formula	symmetry	system	functional	remark	oxygen-17 hyperfine interaction tensor eigenvalue closest to zero [MHz]	oxygen-17 hyperfine interaction tensor eigenvalue with the middle absolute value [MHz]	principal component of A(¹⁷O) with the largest absolute value [MHz]	core correction A1c to the ¹⁷O Fermi-contact hyperfine coupling [MHz]
quartz (silicon dioxide)	P3221	pair made of Ge substituting for Si and B substituting for Si, charge +1, spin 1, about C1 symmetry, nucleus: O with 1 B at 1.46 Å and 1 Si at 1.69 Å, with the most spin	HSE06	HSE06, which gave the structure, may spread the hole too far	25.4	25.6	-113	38.8